Calculated properties

Ag2GaGeTe4 [I-4]; HISS; average DOS within approximately ±0.4 eV of the Fermi level: 0.302 states/eV per atom
Ga<sub>5</sub>Cu<sub>6</sub>Hf<sub>3</sub> [C2/m, No. 12], neutral Cu vacancy (6-fold site), 28-site supercell; DFT-PBEsol; average DOS within approximately ±0.4 eV of the Fermi level: 0.373 states/eV per atom
Cu<sub>2</sub>Rh<sub>3</sub>CoMo<sub>2</sub> [C222, No. 21]; r²SCAN-L; average DOS within approximately ±0.4 eV of the Fermi level: 0.678 states/eV per atom
beta-niobium subcarbide; vdW-DF3-opt2; average DOS within approximately ±0.4 eV of the Fermi level: 0.502 states/eV per atom
Sn3Ge7Si2 [C2]; r²SCAN+SOC; average DOS within approximately ±0.4 eV of the Fermi level: 0.047 states/eV per atom
Al<sub>5</sub>CoHf [P4/mmm, No. 123]; DFT (LDA); average DOS within approximately ±0.4 eV of the Fermi level: 0.340 states/eV per atom
NiRh<sub>4</sub> [I4/mmm, No. 139], neutral C interstitial, 25-site supercell; HSE03; average DOS within approximately ±0.4 eV of the Fermi level: 0.990 states/eV per atom
A15 V3Ge [Pm-3n], Be substituting for Ge, 1 in 8; r²SCAN+SOC; average DOS within approximately ±0.4 eV of the Fermi level: 1.230 states/eV per atom
SnPtLu [P31m, No. 157], neutral Sn-on-Pt antisite defect (next to 3 Lu and 6 Sn), 27-site supercell; DFT-HSE06; average DOS within approximately ±0.4 eV of the Fermi level: 0.236 states/eV per atom
Cr12Co3Ru [Fm-3]; DFT-r2SCAN; average DOS within approximately ±0.4 eV of the Fermi level: 0.992 states/eV per atom; DOS spin polarization near E<sub>F</sub>: 2.66 %; largest on-site spin moment: 1.478 μ_B; Cr<sub>3</sub>Ru–Cr<sub>3</sub>Co mixing energy (Pm-3n endmembers as reference): 3.191 meV per atom
NbGe2 [P6422], W substituting for Nb, 1 in 9; DFT (LDA); average DOS within approximately ±0.4 eV of the Fermi level: 0.359 states/eV per atom
Cu4SiGeTe6 [Cm]; DFT-r2SCAN; average DOS within approximately ±0.4 eV of the Fermi level: 0.199 states/eV per atom; Voigt–Reuss–Hill shear modulus: 25.92 GPa; modulus of elasticity (Hill average): 67.47 GPa; Cu<sub>2</sub>GeTe<sub>3</sub>–Cu<sub>2</sub>SiTe<sub>3</sub> mixing energy (Imm2 endmembers as reference): -0.932 meV per atom; polycrystalline Poisson's ratio ν (Hill average): 0.301; longitudinal acoustic velocity (polycrystalline average): 3.942 km s⁻¹
Sc6SeS5 [C2/m]; DFT-PBEsol; average DOS within approximately ±0.4 eV of the Fermi level: 0.504 states/eV per atom; Voigt–Reuss–Hill shear modulus: 55.25 GPa; modulus of elasticity (Hill average): 141.0 GPa; polycrystalline Poisson's ratio ν (Hill average): 0.276; longitudinal acoustic velocity (polycrystalline average): 6.661 km s⁻¹; polycrystalline shear wave velocity: 3.704 km s⁻¹
SnSi<sub>5</sub>CGe<sub>5</sub> [Pmm2, No. 25], neutral C-on-Sn antisite defect, 48-site supercell; GFN1-xTB (tight binding); average DOS within approximately ±0.4 eV of the Fermi level: 0.077 states/eV per atom
Ru<sub>5</sub>WSi<sub>4</sub> [P4/mmm, No. 123]; DFT-PBEsol (remark: doubtful); average DOS within approximately ±0.4 eV of the Fermi level: 0.283 states/eV per atom
Rh5NiAl6 [Immm]; v2-sregTM (remark: doubtful: the average over energy may be far from the value at the Fermi level itself, and can even change the other way); average DOS within approximately ±0.4 eV of the Fermi level: 0.397 states/eV per atom